First-principles data

crystal & case & method & remark & (0/-) defect level below the bottom of the conduction band [eV] & (-/2-) defect level below the bottom of the conduction band [eV] & (0/-) defect level above the top of the valence band [eV] & (-/2-) defect level above the top of the valence band [eV] \\
\hline
interstitial O in amorphous In-Ga-Zn oxide (In:Ga:Zn = 2:1:3) & at a site where it rests at charge 0 as a peroxide ion, with O bonded to Zn at 1.99 Å, Zn at 2.01 Å, Zn at 2.41 Å, and O bonded to Zn at 2.05 Å, Zn at 2.18 Å, In at 2.27 Å & r²SCAN & a learned potential made the glass; not checked against measurements, and a related check on crystals missed; a single hole may be bound too weakly; one site in one model; includes a lasting rearrangement of the glass & 0.35 & 0.42 & 0.65 & 0.58 \\